Relaxed structures from a DFT study of Al on Si's site next to Sc on Si's site in SiC (P63mc)

They can include metastable forms and reference structures, such as a clean host or a free molecule. Learned potentials proposed many of the starting structures, and made any amorphous part.

A periodic cell (AlC200ScSi198, charge -2), relaxed in r2SCAN:
400
Lattice="15.3893 0 0 -7.6947 13.3275 0 0 0 20.1545" pbc="T T T"
Si 3.077 0.001 0.002
Si 6.155 0.001 0.002
Si 9.234 0.001 0.002
Si -1.539 2.664 0.032
Si 4.617 2.667 0
Si 7.694 2.667 0
Si 3.079 5.331 0
Si 6.155 5.331 0.001
Si 9.232 5.331 0
Si -1.539 7.994 0.004
Si 1.541 7.995 0
Si 4.617 7.995 0.001
Si 7.694 7.995 0.001
Si 10.77 7.995 0
Si -3.079 10.661 0.002
Si 0 10.661 0.002
Si 3.079 10.659 -0.002
Si 6.155 10.66 0
Si 9.232 10.659 -0.002
C 3.08 0 1.887
C 6.155 0 1.888
C 9.231 0 1.887
C 1.554 2.671 1.869
C 4.62 2.667 1.885
C 7.691 2.667 1.885
C 10.757 2.671 1.869
C 13.85 2.663 1.936
C 0.012 5.339 1.87
C 3.08 5.332 1.887
C 6.155 5.331 1.888
C 9.231 5.332 1.887
C 12.299 5.339 1.87
C -1.539 7.995 1.89
C 1.542 7.997 1.884
C 4.617 7.995 1.887
C 7.694 7.995 1.887
C 10.769 7.997 1.884
C -3.078 10.661 1.888
C 0 10.661 1.888
C 3.076 10.654 1.881
C 6.155 10.657 1.885
C 9.234 10.654 1.881
C 4.613 13.308 1.867
C 7.698 13.308 1.867
Si 0.043 1.749 2.521
Si 12.268 1.749 2.521
Si 3.082 1.779 2.525
Si 6.155 1.779 2.522
Si 9.229 1.779 2.525
Si 1.537 4.44 2.518
Si 4.617 4.442 2.521
Si 7.694 4.442 2.521
Si 10.774 4.44 2.518
Si -1.539 4.487 2.521
Si -3.083 7.109 2.525
Si 0.005 7.109 2.525
Si 3.078 7.107 2.521
Si 6.155 7.108 2.521
Si 9.233 7.107 2.521
Si -4.619 9.771 2.52
Si -1.539 9.772 2.522
Si 1.54 9.771 2.52
Si 4.617 9.773 2.521
Si 7.694 9.773 2.521
Si -6.152 12.429 2.52
Si -3.078 12.439 2.522
Si 0 12.439 2.522
Si 3.074 12.429 2.52
Si 6.155 12.439 2.52
C 0.212 1.651 4.334
C 12.099 1.651 4.334
C -1.539 4.677 4.337
C 3.124 1.778 4.417
C 6.155 1.776 4.415
C 9.187 1.778 4.417
C 1.538 4.441 4.412
C 4.62 4.444 4.416
C 7.691 4.444 4.416
C 10.773 4.441 4.412
C -3.101 7.144 4.416
C 0.023 7.144 4.416
C 3.081 7.109 4.416
C 6.155 7.108 4.415
C 9.23 7.109 4.416
C -4.614 9.77 4.412
C -1.539 9.777 4.414
C 1.536 9.77 4.412
C 4.616 9.769 4.415
C 7.695 9.769 4.415
C -6.124 12.392 4.401
C -3.071 12.435 4.413
C -0.007 12.435 4.413
C 3.045 12.391 4.401
C 6.155 12.439 4.41
Si 6.155 -0.001 5.038
Si 1.568 2.645 5.033
Si 10.743 2.645 5.033
Si 4.631 2.665 5.042
Si 7.68 2.665 5.042
Sc 13.85 2.654 4.968
Si 3.074 5.328 5.039
Si 6.155 5.333 5.039
Si 9.237 5.328 5.039
Si -3.078 5.365 5.034
Si -0.001 5.365 5.034
Si -4.623 8.007 5.041
Si -1.539 8 5.036
Si 1.545 8.007 5.041
Si 4.618 7.997 5.04
Si 7.693 7.997 5.04
Si -6.146 10.648 5.04
Si 3.067 10.648 5.04
Si -3.078 10.661 5.036
Si 0 10.661 5.036
Si 6.155 10.669 5.04
Si -7.65 13.298 5.037
Si -4.612 13.322 5.035
Si 1.533 13.322 5.035
Si 4.571 13.298 5.037
C 3.095 0 6.927
C 6.155 0.001 6.928
C 9.216 0 6.927
C 1.541 2.667 6.93
C 4.621 2.669 6.932
C 7.69 2.669 6.932
C 10.77 2.667 6.93
C 3.079 5.333 6.93
C 6.155 5.332 6.93
C 9.232 5.333 6.93
C -3.091 5.354 6.931
C 0.013 5.354 6.931
C -1.539 8.001 6.928
C 1.543 8 6.932
C 4.617 7.996 6.93
C 7.693 7.996 6.93
C 10.768 8 6.932
C 3.069 10.644 6.93
C 9.242 10.644 6.93
C -3.077 10.662 6.927
C -0.002 10.662 6.927
C 6.155 10.663 6.928
C -7.62 13.283 6.895
C 4.542 13.283 6.895
C -1.539 2.761 7.069
Si 1.534 0.878 7.545
Si 10.777 0.878 7.545
Si 4.604 11.562 7.546
Si 7.707 11.562 7.546
Si 4.618 0.889 7.555
Si 7.692 0.889 7.555
Al 13.85 0.891 7.571
Si -0.016 3.566 7.571
Si 3.071 3.55 7.556
Si 6.155 3.555 7.561
Si 9.24 3.55 7.556
Si 12.327 3.566 7.571
Si -1.539 6.218 7.555
Si 1.538 6.225 7.558
Si 4.616 6.22 7.557
Si 7.695 6.22 7.557
Si 10.773 6.225 7.558
Si -3.079 8.885 7.555
Si 0 8.885 7.555
Si 3.076 8.884 7.56
Si 6.155 8.893 7.556
Si 9.235 8.884 7.56
Si -4.618 11.552 7.553
Si -1.539 11.551 7.554
Si 1.54 11.552 7.553
C 1.537 0.89 9.456
C 4.617 0.89 9.455
C 7.694 0.89 9.455
C 10.774 0.89 9.456
C 0.019 3.569 9.482
C 3.082 3.556 9.457
C 6.155 3.556 9.458
C 9.229 3.556 9.457
C 12.292 3.569 9.482
C -1.539 6.22 9.459
C 1.542 6.226 9.459
C 4.617 6.221 9.456
C 7.694 6.221 9.456
C 10.769 6.226 9.459
C -3.078 8.886 9.455
C 0 8.886 9.455
C 3.079 8.887 9.458
C 6.155 8.887 9.455
C 9.232 8.887 9.458
C -4.617 11.552 9.454
C -1.539 11.552 9.453
C 1.538 11.552 9.454
C 4.614 11.552 9.455
C 7.696 11.552 9.455
C 13.85 0.879 9.56
Si 3.071 0.004 10.073
Si 6.155 0.002 10.074
Si 9.24 0.004 10.073
Si 12.323 0.007 10.088
Si 15.377 0.007 10.088
Si 1.538 2.667 10.078
Si 4.615 2.667 10.075
Si 7.695 2.667 10.075
Si 10.773 2.667 10.078
Si 13.85 2.659 10.068
Si 0.004 5.331 10.083
Si 3.077 5.332 10.075
Si 6.155 5.333 10.075
Si 9.234 5.332 10.075
Si 12.307 5.331 10.083
Si -4.619 7.998 10.076
Si -1.539 7.994 10.075
Si 1.54 7.998 10.076
Si 4.618 7.999 10.074
Si 7.693 7.999 10.074
Si -6.161 10.668 10.073
Si -3.08 10.664 10.073
Si 0.001 10.664 10.073
Si 3.082 10.668 10.073
Si 6.155 10.671 10.068
C 3.079 0 11.969
C 6.155 0 11.967
C 9.231 0 11.969
C -1.539 2.677 11.98
C 1.542 2.664 11.975
C 4.617 2.666 11.968
C 7.694 2.666 11.968
C 10.769 2.664 11.975
C -3.078 5.338 11.977
C 0 5.338 11.977
C 3.078 5.332 11.968
C 6.155 5.332 11.967
C 9.233 5.332 11.968
C -4.617 7.999 11.969
C -1.539 7.999 11.969
C 1.538 7.999 11.969
C 4.617 7.998 11.967
C 7.694 7.998 11.967
C -6.154 10.663 11.969
C -3.078 10.663 11.967
C -0.001 10.663 11.967
C 3.076 10.663 11.969
C 6.155 10.665 11.966
C -7.684 13.323 11.987
C 4.606 13.323 11.987
Si -0.003 1.778 12.598
Si 3.076 1.776 12.598
Si 6.155 1.778 12.595
Si 9.235 1.777 12.598
Si 12.314 1.778 12.598
Si -1.539 4.444 12.602
Si 1.537 4.442 12.597
Si 4.616 4.443 12.595
Si 7.695 4.443 12.595
Si 10.774 4.442 12.597
Si -3.078 7.11 12.599
Si -0.001 7.11 12.599
Si 3.077 7.109 12.595
Si 6.155 7.11 12.595
Si 9.234 7.109 12.595
Si -4.618 9.775 12.595
Si -1.539 9.775 12.595
Si 1.539 9.775 12.595
Si 4.617 9.777 12.593
Si 7.694 9.777 12.593
Si -6.154 12.44 12.603
Si -3.079 12.441 12.595
Si 0 12.441 12.595
Si 3.076 12.44 12.603
Si 6.155 12.444 12.598
C 0 1.778 14.498
C 3.079 1.776 14.496
C 6.155 1.777 14.492
C 9.232 1.776 14.496
C 12.311 1.778 14.498
C -1.539 4.446 14.501
C 1.539 4.444 14.495
C 4.617 4.443 14.492
C 7.694 4.443 14.492
C 10.772 4.444 14.495
C -3.078 7.111 14.496
C 0 7.111 14.496
C 3.077 7.109 14.492
C 6.155 7.109 14.492
C 9.234 7.109 14.492
C -4.616 9.774 14.493
C -1.539 9.775 14.493
C 1.538 9.774 14.493
C 4.616 9.774 14.492
C 7.695 9.774 14.492
C -6.152 12.438 14.5
C -3.077 12.439 14.493
C -0.001 12.439 14.493
C 3.074 12.438 14.5
C 6.155 12.439 14.497
Si 0 0.001 15.117
Si 3.079 0 15.118
Si 6.155 0 15.115
Si 9.232 0 15.118
Si 12.311 0.001 15.117
Si -1.539 2.667 15.118
Si 1.538 2.666 15.117
Si 4.617 2.665 15.114
Si 7.694 2.665 15.114
Si 10.773 2.666 15.117
Si -3.078 5.332 15.118
Si -0.001 5.332 15.118
Si 3.077 5.332 15.114
Si 6.155 5.331 15.114
Si 9.233 5.332 15.114
Si -4.617 7.998 15.115
Si -1.539 7.998 15.117
Si 1.538 7.998 15.115
Si 4.616 7.998 15.113
Si 7.695 7.998 15.113
Si -6.155 10.662 15.116
Si -3.078 10.663 15.115
Si -0.001 10.663 15.115
Si 3.076 10.662 15.116
Si 6.155 10.663 15.114
C -0.001 0 17.007
C 3.079 0 17.006
C 6.155 0 17.005
C 9.232 0 17.006
C 12.311 0 17.007
C -1.539 2.666 17.007
C 1.539 2.666 17.007
C 4.618 2.666 17.003
C 7.693 2.666 17.003
C 10.772 2.666 17.007
C -3.079 5.331 17.007
C 0.001 5.331 17.007
C 3.079 5.332 17.001
C 6.155 5.331 17.003
C 9.232 5.332 17.001
C -4.617 7.997 17.003
C -1.539 7.997 17.005
C 1.539 7.997 17.003
C 4.617 7.996 17.002
C 7.694 7.996 17.002
C -6.155 10.66 17.004
C -3.078 10.662 17.005
C 0 10.662 17.005
C 3.077 10.66 17.004
C 6.155 10.66 17.001
Si 1.539 0.888 17.637
Si 4.617 0.889 17.637
Si 7.694 0.889 17.637
Si 10.772 0.888 17.637
Si 13.85 0.891 17.641
Si -0.002 3.552 17.642
Si 3.079 3.555 17.634
Si 6.155 3.554 17.635
Si 9.232 3.555 17.634
Si 12.313 3.552 17.642
Si -1.539 6.22 17.637
Si 1.54 6.22 17.634
Si 4.617 6.22 17.635
Si 7.694 6.22 17.635
Si 10.77 6.22 17.634
Si -3.078 8.885 17.637
Si 0 8.885 17.637
Si 3.078 8.884 17.635
Si 6.155 8.885 17.635
Si 9.233 8.884 17.635
Si 4.617 11.549 17.633
Si 7.694 11.549 17.633
Si -4.617 11.55 17.637
Si -1.539 11.551 17.637
Si 1.539 11.55 17.637
C 1.54 0.887 19.527
C 4.617 0.889 19.53
C 7.694 0.889 19.53
C 10.771 0.887 19.527
C 13.85 0.889 19.535
C -0.002 3.552 19.536
C 3.082 3.556 19.523
C 6.155 3.555 19.528
C 9.229 3.556 19.523
C 12.313 3.552 19.536
C -1.539 6.22 19.528
C 1.543 6.221 19.524
C 4.618 6.219 19.528
C 7.693 6.219 19.528
C 10.768 6.221 19.524
C -3.078 8.884 19.531
C 0 8.884 19.531
C 3.078 8.882 19.527
C 6.155 8.882 19.528
C 9.232 8.882 19.527
C -4.617 11.55 19.53
C 1.539 11.55 19.53
C 4.617 11.544 19.523
C 7.694 11.544 19.523
C -1.539 11.55 19.531
Si 1.544 2.667 20.151
Si 10.767 2.667 20.151
Si 0.005 5.333 20.152
Si 12.306 5.333 20.152
Si 4.617 13.32 20.151
Si 7.694 13.32 20.151
